Relaxed structures from a DFT study of these cases:
- the reaction Al* + F* + CH3SH(g) → Al(SCH3)* + HF(g) at a top Al atom (originally bonded to 3 O and 3 F) on fluorinated α-Al2O3(0001), with 15.3 F per nm²
- the reaction Al(SCH3)* + 2 F* → Al vacancy + AlF2(SCH3)(g) at a top Al atom (originally bonded to 3 O and 3 F) on fluorinated α-Al2O3(0001), with 15.3 F per nm²
- the reaction Al* + 3 F* → Al vacancy + AlF3(g) at a top Al atom (originally bonded to 3 O and 3 F) on fluorinated α-Al2O3(0001), with 15.3 F per nm²
- the reaction Al* + 3 F* + CH3SH(g) → Al vacancy + AlF2(SCH3)(g) + HF(g) at a top Al atom (originally bonded to 3 O and 3 F) on fluorinated α-Al2O3(0001), with 15.3 F per nm²
- a top Al atom (originally bonded to 3 O and 3 F) carrying 1 SCH3 (the surface has 1 F fewer) on fluorinated α-Al2O3(0001), with 15.3 F per nm²

They can include metastable forms and reference structures, such as a clean host or a free molecule. Learned potentials proposed many of the starting structures, and made any amorphous part.

A slab (Al42CF41H3O42S), relaxed in r2SCAN+rVV10 with the first 28 atoms held:
130
Lattice="12.5758 0 0 -6.2879 10.891 0 0 0 25" pbc="T T F"
F 10.91 0.639 6
F 1.387 1.123 6.001
F 3.873 1.349 6.001
F 6.419 2.195 6.001
F 9.472 2.679 6
F -0.618 2.905 6
F 1.928 3.751 6
F 4.981 4.235 6
F 7.466 4.461 6
F -2.563 5.307 6
F 0.489 5.791 6
F 2.975 6.017 6
F 5.521 6.863 6
F -4.002 7.347 6
F -1.516 7.573 6
F 1.03 8.419 6.001
F 4.082 8.903 6
F 6.568 9.129 6
F -3.462 9.975 6
F -0.409 10.459 6
F 2.077 10.684 6
Al 5.391 1.038 6.824
Al 0.899 2.593 6.824
Al 8.984 4.149 6.824
Al 4.492 5.705 6.824
Al 0.001 7.261 6.824
Al -4.491 8.817 6.824
Al 3.594 10.373 6.824
Al 6.288 3.629 7.15
Al -2.694 6.742 7.149
Al 2.694 0.518 7.154
Al 10.782 2.074 7.157
Al 1.796 5.186 7.154
Al 5.391 8.301 7.155
Al 0.901 9.854 7.151
O 4.284 0.076 8.059
O 6.781 0.559 8.062
O 9.613 0.924 8.071
O -0.213 1.63 8.085
O 2.281 2.108 8.071
O 5.112 2.48 8.062
O 7.873 3.188 8.062
O 10.373 3.666 8.067
O 0.618 4.033 8.071
O 3.378 4.74 8.066
O 5.877 5.221 8.063
O 8.704 5.591 8.06
O -1.108 6.302 8.057
O 1.39 6.78 8.063
O 4.215 7.147 8.064
O 6.974 7.855 8.062
O -3.103 8.333 8.059
O -0.273 8.703 8.061
O 2.485 9.414 8.063
O 4.982 9.897 8.078
O -4.769 10.263 8.074
Al 8.09 1.557 8.873
Al 3.59 3.106 8.879
Al -0.901 4.677 8.878
Al 7.185 6.222 8.873
Al 2.697 7.784 8.875
Al -1.794 9.333 8.871
Al -6.286 10.889 8.916
Al 5.391 1.033 9.417
Al 0.886 2.589 9.441
Al 8.984 4.147 9.424
Al 4.485 5.699 9.42
Al 0.005 7.261 9.419
Al -4.486 8.817 9.421
Al 3.605 10.382 9.44
O 8.359 0.113 10.237
O 3.872 1.666 10.23
O 6.686 2.042 10.234
O 9.186 2.513 10.237
O 4.697 4.072 10.24
O 7.463 4.777 10.238
O -2.285 5.171 10.213
O 0.212 5.63 10.232
O 2.968 6.332 10.238
O 5.8 6.695 10.231
O 8.297 7.185 10.234
O -1.514 7.891 10.23
O 1.312 8.261 10.236
O 3.809 8.736 10.237
O 6.562 9.438 10.237
O -3.158 9.813 10.212
O -0.671 10.292 10.229
O 11.196 0.485 10.303
O 1.11 0.963 10.286
O -0.629 3.224 10.277
O 2.196 3.588 10.253
Al -2.696 6.752 11.147
Al 5.391 8.272 11.144
Al 2.723 0.497 11.155
Al 10.758 2.091 11.215
Al 6.278 3.635 11.156
Al 1.789 5.19 11.163
Al 0.905 9.851 11.152
Al 8.05 1.561 11.456
Al 3.588 3.105 11.474
Al -0.92 4.685 11.472
Al 7.193 6.214 11.468
Al 2.699 7.777 11.468
Al -1.778 9.327 11.461
Al -6.247 10.841 11.544
F -4.661 10.403 12.235
F 7.039 0.396 12.3
F 9.534 1.251 12.321
F 2.609 1.918 12.319
F 5.105 2.802 12.308
F 7.58 3.025 12.307
F -2.089 3.631 12.259
F 0.593 4.41 12.323
F 3.093 4.569 12.316
F 6.155 5.07 12.306
F 8.707 5.914 12.302
F -1.384 6.166 12.294
F 1.669 6.634 12.31
F 4.209 7.434 12.297
F 6.702 7.673 12.304
F -2.822 8.188 12.296
F -0.266 9.005 12.299
F 2.223 9.252 12.305
F 5.257 9.664 12.316
F -2.229 10.803 12.291
S -0.27 1.631 13.005
H 10.739 0.107 14.106
C 11.299 0.991 14.387
H 10.621 1.78 14.701
H 11.994 0.758 15.191

A slab (Al42CF41H3O42S), relaxed in r2SCAN+rVV10 with the first 28 atoms held:
130
Lattice="12.5758 0 0 -6.2879 10.891 0 0 0 25" pbc="T T F"
F 10.91 0.639 6
F 1.387 1.123 6.001
F 3.873 1.349 6.001
F 6.419 2.195 6.001
F 9.472 2.679 6
F -0.618 2.905 6
F 1.928 3.751 6
F 4.981 4.235 6
F 7.466 4.461 6
F -2.563 5.307 6
F 0.489 5.791 6
F 2.975 6.017 6
F 5.521 6.863 6
F -4.002 7.347 6
F -1.516 7.573 6
F 1.03 8.419 6.001
F 4.082 8.903 6
F 6.568 9.129 6
F -3.462 9.975 6
F -0.409 10.459 6
F 2.077 10.684 6
Al 5.391 1.038 6.824
Al 0.899 2.593 6.824
Al 8.984 4.149 6.824
Al 4.492 5.705 6.824
Al 0.001 7.261 6.824
Al -4.491 8.817 6.824
Al 3.594 10.373 6.824
Al 6.288 3.63 7.15
Al -2.694 6.742 7.149
Al 2.694 0.518 7.154
Al 10.782 2.074 7.157
Al 1.796 5.186 7.154
Al 5.391 8.301 7.155
Al 0.901 9.854 7.151
O 4.284 0.076 8.059
O 6.781 0.559 8.062
O 9.612 0.924 8.071
O -0.213 1.63 8.085
O 2.281 2.108 8.071
O 5.112 2.48 8.062
O 7.873 3.188 8.062
O 10.373 3.666 8.067
O 0.618 4.033 8.071
O 3.378 4.74 8.066
O 5.877 5.221 8.064
O 8.704 5.591 8.06
O -1.108 6.302 8.057
O 1.39 6.78 8.063
O 4.215 7.147 8.064
O 6.974 7.855 8.062
O -3.103 8.333 8.059
O -0.273 8.703 8.061
O 2.485 9.414 8.064
O 4.982 9.898 8.078
O -4.769 10.263 8.074
Al 8.09 1.557 8.873
Al 3.59 3.106 8.879
Al -0.901 4.677 8.878
Al 7.185 6.223 8.873
Al 2.697 7.784 8.875
Al -1.794 9.333 8.871
Al -6.286 10.889 8.916
Al 5.391 1.033 9.417
Al 0.886 2.589 9.441
Al 8.984 4.147 9.424
Al 4.485 5.699 9.42
Al 0.005 7.261 9.419
Al -4.486 8.818 9.421
Al 3.605 10.382 9.44
O 8.359 0.113 10.237
O 3.872 1.667 10.23
O 6.686 2.042 10.234
O 9.186 2.513 10.236
O 4.697 4.072 10.241
O 7.463 4.778 10.238
O -2.285 5.171 10.213
O 0.212 5.63 10.232
O 2.968 6.331 10.238
O 5.799 6.695 10.231
O 8.297 7.185 10.234
O -1.514 7.891 10.23
O 1.312 8.261 10.237
O 3.809 8.736 10.238
O 6.563 9.438 10.237
O -3.158 9.813 10.212
O -0.671 10.292 10.229
O 11.196 0.486 10.303
O 1.11 0.963 10.286
O -0.628 3.224 10.277
O 2.196 3.588 10.253
Al -2.696 6.752 11.146
Al 5.391 8.272 11.144
Al 2.723 0.497 11.155
Al 10.757 2.091 11.215
Al 6.278 3.635 11.156
Al 1.789 5.19 11.163
Al 0.905 9.851 11.152
Al 8.049 1.561 11.456
Al 3.588 3.106 11.475
Al -0.92 4.685 11.472
Al 7.193 6.214 11.468
Al 2.699 7.777 11.469
Al -1.778 9.327 11.461
Al -6.247 10.842 11.544
F -4.661 10.403 12.235
F 7.038 0.395 12.3
F 9.533 1.251 12.321
F 2.609 1.918 12.319
F 5.104 2.802 12.308
F 7.579 3.025 12.307
F -2.089 3.631 12.259
F 0.593 4.41 12.323
F 3.093 4.569 12.316
F 6.155 5.07 12.306
F 8.707 5.914 12.302
F -1.383 6.166 12.294
F 1.669 6.634 12.31
F 4.209 7.435 12.297
F 6.702 7.673 12.304
F -2.822 8.188 12.296
F -0.266 9.005 12.299
F 2.223 9.252 12.305
F 5.258 9.664 12.315
F -2.229 10.803 12.291
S -0.271 1.63 13.007
H 10.727 0.109 14.096
C 11.303 0.98 14.387
H 10.637 1.773 14.72
H 12 0.724 15.181

A slab (Al42CF41H3O42S), relaxed in r2SCAN+rVV10 with the first 28 atoms held:
130
Lattice="12.5758 0 0 -6.2879 10.891 0 0 0 25" pbc="T T F"
F 10.91 0.639 6
F 1.387 1.123 6.001
F 3.873 1.349 6.001
F 6.419 2.195 6.001
F 9.472 2.679 6
F -0.618 2.905 6
F 1.928 3.751 6
F 4.981 4.235 6
F 7.466 4.461 6
F -2.563 5.307 6
F 0.489 5.791 6
F 2.975 6.017 6
F 5.521 6.863 6
F -4.002 7.347 6
F -1.516 7.573 6
F 1.03 8.419 6.001
F 4.082 8.903 6
F 6.568 9.129 6
F -3.462 9.975 6
F -0.409 10.459 6
F 2.077 10.684 6
Al 5.391 1.038 6.824
Al 0.899 2.593 6.824
Al 8.984 4.149 6.824
Al 4.492 5.705 6.824
Al 0.001 7.261 6.824
Al -4.491 8.817 6.824
Al 3.594 10.373 6.824
Al 6.288 3.631 7.148
Al 0.9 9.855 7.148
Al 2.692 0.517 7.16
Al 10.784 2.072 7.157
Al 1.796 5.185 7.151
Al -2.693 6.744 7.152
Al 5.39 8.301 7.153
O 4.277 0.075 8.067
O 6.778 0.559 8.06
O 9.605 0.925 8.063
O -0.203 1.625 8.089
O 2.282 2.102 8.077
O 5.112 2.48 8.062
O 7.871 3.192 8.062
O 10.371 3.669 8.062
O 0.624 4.033 8.061
O 3.383 4.74 8.061
O 5.881 5.225 8.059
O 8.705 5.596 8.062
O -1.11 6.298 8.062
O 1.387 6.778 8.06
O 4.213 7.145 8.058
O 6.973 7.865 8.068
O -3.104 8.342 8.069
O -0.275 8.701 8.056
O 2.481 9.413 8.058
O 4.984 9.89 8.075
O -4.77 10.263 8.091
Al 8.085 1.559 8.872
Al 3.591 3.107 8.875
Al -0.891 4.664 8.874
Al 7.183 6.232 8.869
Al 2.693 7.78 8.87
Al -1.787 9.334 8.872
Al 6.282 10.885 8.936
Al 5.389 1.039 9.422
Al 8.982 4.158 9.416
Al 4.486 5.706 9.413
Al 0.002 7.257 9.416
Al -4.49 8.837 9.444
Al 3.593 10.372 9.421
Al 0.903 2.573 9.451
O 8.361 0.115 10.232
O 11.181 0.482 10.247
O 3.878 1.678 10.24
O 6.694 2.041 10.236
O 9.183 2.522 10.225
O -0.629 3.232 10.231
O 2.209 3.6 10.233
O 4.716 4.083 10.231
O 7.467 4.788 10.236
O -2.29 5.16 10.23
O 0.21 5.629 10.235
O 2.962 6.331 10.226
O 5.796 6.706 10.22
O 8.299 7.196 10.243
O -1.517 7.895 10.227
O 1.306 8.259 10.229
O 3.792 8.726 10.215
O -0.666 10.287 10.213
O 1.12 0.948 10.342
O 6.567 9.453 10.289
O -3.182 9.826 10.281
Al 10.749 2.093 11.138
Al -2.689 6.747 11.147
Al 5.36 8.289 11.137
Al 0.912 9.852 11.146
Al 2.739 0.527 11.229
Al 6.297 3.638 11.154
Al 1.79 5.185 11.153
Al 8.069 1.556 11.468
Al 3.618 3.149 11.457
Al -0.904 4.669 11.468
Al 7.184 6.227 11.456
Al 2.683 7.768 11.461
Al -1.761 9.342 11.459
Al 12.52 -0.001 11.591
F 7.051 0.393 12.299
F 9.574 1.253 12.302
F -0.571 1.551 12.291
F 2.606 2.027 12.31
F 5.122 2.821 12.305
F 7.602 3.031 12.302
F -1.98 3.549 12.282
F 0.611 4.349 12.302
F 3.116 4.611 12.294
F 6.164 5.077 12.303
F 8.695 5.944 12.315
F -1.383 6.141 12.301
F 1.645 6.625 12.298
F 4.192 7.422 12.285
F 6.656 7.68 12.289
F -2.778 8.187 12.308
F -0.253 9.002 12.291
F 2.22 9.244 12.295
F 5.096 9.706 12.268
F -2.121 10.856 12.272
S -4.822 10.733 13.247
H -4.256 8.414 13.835
C -4.843 9.217 14.255
H 6.703 8.905 14.397
H -4.419 9.529 15.206
